First-principles data

pyrite-type OsS2 (Pa-3), 189Os Mössbauer spectrum; r2SCAN; Os quadrupole interaction eQV_zz -5.57 mm/s; Vzz at the Os nucleus -7.82 ×10²¹ V/m²; asymmetry parameter η of the Os EFG tensor 0.00
SrRuOsP₂ (I4̄m2), 189Os Mössbauer spectrum; r2SCAN; Os quadrupole interaction eQV_zz 15.84 mm/s; Vzz at the Os nucleus 22.2 ×10²¹ V/m²; asymmetry parameter η of the Os EFG tensor 0.00
HfOsP (P6̄2m), 189Os Mössbauer spectrum; r2SCAN; Os quadrupole interaction eQV_zz 1.54 mm/s; Vzz at the Os nucleus 2.16 ×10²¹ V/m²; asymmetry parameter η of the Os EFG tensor 0.52
double perovskite Ca2FeOsO6 (P21/c), 189Os Mössbauer spectrum; r2SCAN; Os quadrupole interaction eQV_zz 1.13 mm/s; Vzz at the Os nucleus 1.59 ×10²¹ V/m²; asymmetry parameter η of the Os EFG tensor 0.82